Calculated properties

At the MACE-MPA-0 (machine-learned potential) level, antiperovskite MgCNi3 ((001)-plane biaxial strain: -1%) shows a volume of 11 Å³ per atom.
According to DFT (PBEsol), hexagonal nickel monotelluride has an elastic constant C13 of 82.70 GPa, an elastic constant C33 of 177.0 GPa, an elastic constant C44 of 32.84 GPa, a Poisson's ratio (Hill average) of 0.352, a longitudinal speed of sound in a polycrystal of 4.427 km/s and a transverse speed of sound in a polycrystal of 2.115 km/s.